{"compound": "VN", "space_group": "P-6m2", "system": "interstitial F, most stable site, F next to 3 V and 6 N", "method": "DFT (r2SCAN)", "lowest of the three local vibrational mode energies of F (host atoms fixed) [meV]": 53, "F LVM energy (middle of 3 modes, fixed host) [meV]": 102, "highest vibrational mode energy ħω of F (host atoms fixed) [meV]": 102}